formula & method & remark & E_th (thermochemical, 0 K) [eV] \\
\hline
electron-attachment-induced cleavage of vapor-phase TaFCl2 into neutral TaFCl and the atomic chlorine anion & CCSD(T)//ωB97X-D3(BJ) & not checked against measurements; a ground state's spin is unsure & 1.33 \\